According to DFT (PBEsol), Sb_{Zn} (next to 4 Te) in Zn₅STe₄ [Cm] (1 in 25) has a cell spin magnetic moment of 0.999 Bohr magnetons and a maximum local spin moment of 0.333 Bohr magnetons.

At the r2SCAN meta-GGA level, Nb_{Bi} in rhombohedral perovskite AlBiO₃ (1 in 8) shows a cell spin magnetic moment of 2 Bohr magnetons.